First-principles data

Formula & Space group & System & Theory & Hole conductivity effective mass (directional harmonic mean) [m₀] \\
\hline
Si2HCl5 & P21/c & at 0.5 GPa & rVV10 & 2.459 \\